{"compound": "AuSb16F47", "space_group": "P1", "system": "no spin", "method": "optB86b-vdW", "cell volume per atom [Å3/atom]": 16.3}
{"compound": "CdCN2", "space_group": "R-3m", "method": "r²SCAN+rVV10", "net magnetization [μB/atom]": 0.00}